DFT results

At the PET-MAD-S 1.6 (machine-learned potential) level, HfZrO4 [Cmmm] (+3% uniaxial strain along [100], other dimensions held) shows an energy relative to the unstrained cell of 14.55 meV/atom and a uniaxial stress, positive in tension of 11.82 GPa.
According to SevenNet-0 (machine-learned potential), AgAl [P-6m2, No. 187] ((0001) in-plane biaxial strain of -1%) has an energy relative to the unstrained cell of 1.011 meV/atom and a mean in-plane stress, positive in tension of -0.964 GPa.
At the r2SCAN level, LiBiTi₂O₆ [R3, No. 146] ((0001) in-plane biaxial strain of +2%) shows an energy relative to the unstrained cell of 7.779 meV/atom and a mean in-plane stress, positive in tension of 5.300 GPa.
At the PET-OMat-S (machine-learned potential) level, TlBiS₂ [R-3m, No. 166] (uniaxial [11-20] strain of -3.6%, laterally clamped) shows an energy relative to the unstrained cell of 8.845 meV/atom and a uniaxial stress, positive in tension of -2.927 GPa.
According to r2SCAN, KLiTa₂O₆ [R3, No. 146] ((0001) in-plane biaxial strain of -0.75%) has an energy relative to the unstrained cell of 0.868 meV/atom and a mean in-plane stress, positive in tension of -1.458 GPa.
At the optB88-vdW level, WSTe [R3m, No. 160] ((0001) in-plane biaxial strain of +0.5%) shows an energy relative to the unstrained cell of 0.713 meV/atom and a mean in-plane stress, positive in tension of 1.018 GPa.
According to PBE+D3(BJ), MgZn₂O₃ [P3m1, No. 156] ((0001) in-plane biaxial strain of +1.5%) has an energy relative to the unstrained cell of 3.933 meV/atom and a mean in-plane stress, positive in tension of 3.587 GPa.
According to PET-OMAD-S (machine-learned potential), CaZrCd₄Sb₄ [P2/m, No. 10] ((001) in-plane biaxial strain of -0.5%) (remark: doubtful: it relaxed to a cell whose proportions differ from the given one's by over 8%) has an energy relative to the unstrained cell of 0.143 meV/atom and a mean in-plane stress, positive in tension of -0.183 GPa.
According to MACE-MPA-0 (machine-learned potential), MgCdZn2O4 [P3m1] (+1.5% biaxial strain in the (0001) plane, other dimensions held) has an energy relative to the unstrained cell of 4.286 meV/atom and a mean in-plane stress, positive in tension of 3.302 GPa.
According to PBE, Cd₄Se₃S [P-43m, No. 215] ((001) in-plane biaxial strain of +0.5%) has an energy relative to the unstrained cell of 0.093 meV/atom and a mean in-plane stress, positive in tension of 0.208 GPa.
According to PET-OMat-S (machine-learned potential), InFeO3 [P63/mmc] (-2% biaxial strain in the (0001) plane) has an energy relative to the unstrained cell of 10.59 meV/atom and a mean in-plane stress, positive in tension of -7.085 GPa.
According to PBEsol, ε-FeSi [P213] (-4.5% uniaxial strain along [111]) has an energy relative to the unstrained cell of 29.74 meV/atom and a uniaxial stress, positive in tension of -20.05 GPa.
According to SevenNet-0 (machine-learned potential), zinc-blende GaAs [F-43m] (+1.5% biaxial strain in the (001) plane) has an energy relative to the unstrained cell of 2.729 meV/atom and a mean in-plane stress, positive in tension of 1.216 GPa.
At the PBE+D3(BJ) level, Pt₃Se₄S₂ [R3, No. 146] ((0001) in-plane biaxial strain of -1%) shows an energy relative to the unstrained cell of 2.349 meV/atom and a mean in-plane stress, positive in tension of -2.050 GPa.
At the PBE level, CsY2CAs [P4mm] (+0.5% biaxial strain in the (001) plane) shows an energy relative to the unstrained cell of 0.348 meV/atom and a mean in-plane stress, positive in tension of 0.468 GPa.
At the PET-OMat-S (machine-learned potential) level, Ca₂Cu₆P₅ [I4/mmm, No. 139] ((001) in-plane biaxial strain of +2%) shows an energy relative to the unstrained cell of 5.074 meV/atom and a mean in-plane stress, positive in tension of 2.608 GPa.
According to EAM (force field), TiMoCo [Ima2] (+2.4% biaxial strain in the (100) plane) has an energy relative to the unstrained cell of 14.72 meV/atom and a mean in-plane stress, positive in tension of 6.432 GPa.
According to SevenNet-0 (machine-learned potential), PtPdGeSi [Pmn2₁, No. 31] (uniaxial [001] strain of +2%, laterally clamped) has an energy relative to the unstrained cell of 3.476 meV/atom and a uniaxial stress, positive in tension of 3.416 GPa.
At the PBE+D3 level, luzonite-type In₃GaAs₄ [P-43m, No. 215] ((001) in-plane biaxial strain of +3%) shows an energy relative to the unstrained cell of 10.35 meV/atom and a mean in-plane stress, positive in tension of 2.018 GPa.
According to rigid-ion Morse (force field), MgZn₅O₆ [R3, No. 146] ((0001) in-plane biaxial strain of +1%) has an energy relative to the unstrained cell of 1.195 meV/atom and a mean in-plane stress, positive in tension of 1.592 GPa.
According to PET-OMat-S (machine-learned potential), GaAl₂PAs₂ [P3m1, No. 156] ((0001) in-plane biaxial strain of +2%) has an energy relative to the unstrained cell of 8.650 meV/atom and a mean in-plane stress, positive in tension of 2.966 GPa.
At the PET-OMat-S (machine-learned potential) level, Sc₂In₂AlN₅ [R3m, No. 160] ((0001) in-plane biaxial strain of +2.4%) shows an energy relative to the unstrained cell of 17.21 meV/atom and a mean in-plane stress, positive in tension of 9.559 GPa.
According to PET-OMAD-S (machine-learned potential), Li2AuAgSn2 [P-6m2] (+2% biaxial strain in the (0001) plane, other dimensions held) has an energy relative to the unstrained cell of 7.856 meV/atom and a mean in-plane stress, positive in tension of 3.111 GPa.
At the MACE-MPA-0 (machine-learned potential) level, ZrNbO₄ [P4/mmm, No. 123] (under +1.12% shear between [110] and [001]) shows an energy relative to the unstrained cell of 0.169 meV/atom and a shear stress of 0.440 GPa.
According to CHGNet 0.3.0 (machine-learned potential), B1 KF (under uniaxial strain of +0.5% in the [111] direction) has an energy relative to the unstrained cell of 0.033 meV/atom and a uniaxial stress, positive in tension of 0.112 GPa.
According to Tersoff (force field), SiGe3 [P3m1] (+0.75% biaxial strain in the (0001) plane) has an energy relative to the unstrained cell of 1.462 meV/atom and a mean in-plane stress, positive in tension of 1.409 GPa.
At the MACE-MPA-0+D3(BJ) (machine-learned potential) level, LiBGeO₄ [I-4, No. 82] (under +4.5% shear between [110] and [001]) shows an energy relative to the unstrained cell of 4.617 meV/atom and a shear stress of 3.244 GPa.
According to PET-MAD-S 1.6 (machine-learned potential), Ge₃Si₃N₈ [Pm, No. 6] (under uniaxial strain of -0.75% in the [010] direction) has an energy relative to the unstrained cell of 0.862 meV/atom and a uniaxial stress, positive in tension of -3.313 GPa.
At the rigid-ion Morse (force field) level, MgZnO₂ [P-4m2, No. 115] ((001) in-plane biaxial strain of -1%) shows an energy relative to the unstrained cell of 0.545 meV/atom and a mean in-plane stress, positive in tension of -0.754 GPa.
According to LDA, InN (under uniaxial strain of -0.75% in the [1-100] direction) has an energy relative to the unstrained cell of 0.410 meV/atom and a uniaxial stress, positive in tension of -1.162 GPa.
According to rigid-ion Morse (force field), Sc₂Ti₂O₇ [C2/m, No. 12] (+1.5% biaxial (010) strain at constant perpendicular cell length) has an energy relative to the unstrained cell of 5.878 meV/atom and a mean in-plane stress, positive in tension of 4.567 GPa.
According to PET-OMat-S (machine-learned potential), MnFe₂PdNi₈ [P4mm, No. 99] (under uniaxial strain of +0.75% in the [001] direction) has an energy relative to the unstrained cell of 0.270 meV/atom and a uniaxial stress, positive in tension of 1.031 GPa.